Computed values

Ca3RuCu2 (Cmcm), nonmagnetic calculation by r2SCAN → E_f 0.0 eV/atom
Mn2Ni2SbTe (F-43m) by r2SCAN → E_f -0.4 eV/atom